Simulation summary

formula & symmetry & functional & result \\
\hline
Ta₃W₂ & No. 139 & DFT-r2SCAN & volume per atom 17.1 A^3/atom \\
LaMg₄Ga₂ & No. 65 & DFT-r2SCAN & modulus of the gallium nuclear quadrupole coupling e²Qq/h 10.5 MHz; highest Ga NQR frequency 5.34 MHz \\
V₄AuGa & No. 65 & DFT-r2SCAN & worst-axis resistivity scaling figure of merit ρ_0 × λ 31.1 ×10⁻¹⁶ Ω m² \\
Fe2TiCl8 & C2/m & r²SCAN+U+rVV10 & minimum iron–chlorine bond distance d_min 2.18 Å; minimum titanium–chlorine bond distance d_min 2.35 Å \\
NiAsO₄·H₂O & No. 15 & DFT-HSE06 & calculated bandgap 2.45 eV \\
Ca₄Pd₂Au₃ & No. 164 & DFT-r2SCAN & nearest-neighbour spacing d(Au–Au) 2.82 Å; minimum palladium–gold bond distance d_min 2.86 Å; minimum calcium–palladium bond distance d_min 2.95 Å; minimum calcium–gold bond distance d_min 3.02 Å \\
Cu2GeTe2S & Imm2 & DFT-r2SCAN & bare conduction-electron plasma energy E_p 1.96 eV; minimum unscreened plasma energy over polarizations 1.38 eV; lowest plasmon frequency 16.73 eV; percentage of solar radiation absorbed by an opaque slab 64 %; daylight transmission at 10 nm thickness 60 %; bandwidth of hyperbolic dispersion 0.00 eV \\
Y₂Pt₄GaGe₃ & No. 115 & DFT-r2SCAN & volume per atom 18.4 A^3/atom \\
Ta₅Ni & No. 12 & DFT-r2SCAN & principal EFG component V_zz at the Ni site -2.73 ×10²¹ V/m²; η of the EFG at Ni 0.64; modulus of the nickel nuclear quadrupole coupling e²Qq/h 10.7 MHz; highest Ni NQR frequency 5.69 MHz \\
LaCe₂GeN₅ & No. 140 & r²SCAN with spin–orbit coupling & valence-band spin splitting 0.00 meV; spin-splitting parameter α of the valence band 0.00 eV Å; energy separation of the spin-split conduction bands 0.00 meV; conduction band spin splitting parameter α_c 0.00 eV Å \\
ordered Mg₀.₅Zn₀.₅S & No. 115 & DFT-r2SCAN & calculated E_g^dir 3.23 eV \\
SrCuS₂ & No. 129 & DFT-r2SCAN & minimum copper–sulfur bond distance d_min 2.32 Å; minimum strontium–sulfur bond distance d_min 2.96 Å \\
LiYPd₂P₂ & No. 164 & DFT-r2SCAN & real relative permittivity (n² − k²) at 633 nm -1.5; absorptive part ε_2 of the complex permittivity for 633 nm light 4.9 \\
C₄H₁₀Cl₄O₂W & No. 9 & r²SCAN+rVV10 & elastic stiffness constant C11 24.1 GPa; elastic stiffness constant C12 7.4 GPa; elastic stiffness constant C13 8.4 GPa; elastic stiffness constant C22 19.8 GPa; elastic stiffness constant C23 8.2 GPa; elastic stiffness constant C33 16.7 GPa \\
Al₄VO₇ & No. 63 & r²SCAN+U & average QTAIM charge of Al 2.56 e; average QTAIM charge of V 1.56 e; average QTAIM charge of O -1.69 e \\
C₁₆H₃₂Co₃N₆O₁₆S₂ & No. 2 & r²SCAN+rVV10 & net spin moment 0.00 μB per atom \\